Calculations on Hf₄AlC₂As (space group P6̄m2) with r2SCAN yield a formation energy of -0.97 eV/atom.

Calculations on C26H18Se2 (space group P-1) (at 2 GPa) with LDA (remark: doubtful) yield a mean electron effective mass of 5.46 m_e.

With PBEsol, we obtain for LaCmBr₃Cl₃ (space group P6̄) a largest spin moment on one atom of 6.729 μB.

With HSE06, we obtain for Cu₂CdGeSeS₃ (space group P1) (ordered P1 structure with 67% unlike-atom pairs) a volume of 21.0 Å³/atom.

Calculations on Ba₂NbIrO₆ (space group Fm3̄m) with LDA yield a Poisson's ratio (Hill average) of 0.301, a longitudinal speed of sound in a polycrystal of 6.281 km/s, a transverse speed of sound in a polycrystal of 3.350 km/s and an elastic Debye temperature of 476.3 K.

Calculations on Sn₂ZrPbO₆ (space group P4mm) with SCAN yield a volume of 14.0 Å³/atom.

Calculations on CrRh₂Te₄ (space group C2/m) (-3% biaxial (100) strain at constant perpendicular cell length) with r2SCAN yield a net magnetic moment of 0.48 μB/atom.

Calculations on Ba3NiNb2O9 (space group P-3m1) (-0.75% uniaxial strain along [11-20]) with PBEsol (remark: doubtful) yield a hole mass (harmonic mean over directions) of 3.196 m_e.

Calculations on CuAg₇ (space group Fm3̄m) with GFN1-xTB (tight binding) yield a volume of 18.4 Å³/atom.

With HSE06, we obtain for Hf₄Mo (space group R3̄m) (lattice fixed to that of Ta₄Mo) a density of states within about 0.2 eV of the Fermi level of 0.547 states/eV per atom, a shear modulus (Hill average) of 80.17 GPa, a Young's modulus (Hill average) of 214.6 GPa, an elastic constant C11 of 315.9 GPa, an elastic constant C12 of 159.4 GPa and an elastic constant C13 of 161.9 GPa.

Calculations on Y₂MnNi₄Sb₃ (space group P4̄m2) with PBEsol+DMFT yield a largest lasting moment of a d shell in the paramagnet of 3.595 μB and a largest instantaneous moment of a d shell of 3.730 μB.

Calculations on orthorhombic-II hafnia (+3% biaxial strain parallel to (001)) with HSE06 yield a calculated band gap of 5.04 eV. Experiment gives unstrained HfO2 (phase not stated) a band gap of 5.65 eV (indirect).

Calculations on Pd₃Al (space group Cmmm) (lattice fixed to that of Ni₃Al) with PBEsol yield a density of states within about 0.2 eV of the Fermi level of 0.381 states/eV per atom.

With PET-OMat-S (machine-learned potential), we obtain for La₆InPb₂ (space group P6̄2m) a lowest optical phonon at the zone centre (negative if imaginary) of 26.56 cm⁻¹.

Calculations on CsKZnPb (space group Ama2) (lattice fixed to that of CsKCdPb) with TASK yield a calculated smallest direct gap of 1.173 eV.

With r2SCAN, we obtain for Si₅Ge₆C (space group P3m1) (uniaxial [0001] strain of -1.5%) a mean transverse strain of 0.265 %.

With HSE06, we obtain for AuAlSTe (space group I2₁2₁2₁) a calculated smallest direct gap of 1.142 eV.

With HSE12s, we obtain for ZnCoSe₂ (space group P4̄m2) a largest spin moment on one atom of 2.663 μB.

With SOGGA, we obtain for Rb₃CrTe₄ (space group I4̄3m) (-0.5% biaxial strain parallel to (001)) a net magnetic moment of 0.12 μB/atom.

Calculations on Bi₂OS₂ (space group P4/nmm) (-1.5% biaxial strain parallel to (001)) with LDA yield a hole mass (harmonic mean over directions) of 0.172 m_e.

With PBEsol, we obtain for AgCrTe₂ (space group Cm) (remark: not the ground state; doubtful: it includes the strain energy of another functional's geometry) a formation energy of 0.01 eV/atom.

Calculations on La₂Co₃RuGe₄ (space group P4̄m2) with PBEsol+SOC yield a net magnetic moment of 0.12 μB/atom.

Calculations on Na3P (space group Pm-3m) with r2SCAN yield an elastic constant C44 of 2.54 GPa, a Poisson's ratio (Hill average) of 0.296, a longitudinal speed of sound in a polycrystal of 4.838 km/s, a transverse speed of sound in a polycrystal of 2.606 km/s and an elastic Debye temperature of 250.6 K.

Calculations on La₃Au₂ (space group R3̄c) with HISS yield a density of states within about 0.2 eV of the Fermi level of 0.985 states/eV per atom and an energy relative to the I4/mmm structure of 56.53 meV/atom.